Computed values

Compound, Space group, Method, Remark, P2Se–P2S mixing energy (P21/m endmembers as reference) [meV atom⁻¹]
monoclinic P8SeS3, Cm, HSE06+D3(BJ), doubtful: it includes the strain energy of another functional's geometry, 0.307
P8Se3S, Cm, HSE06+D3(BJ), doubtful: it includes the strain energy of another functional's geometry, 0.237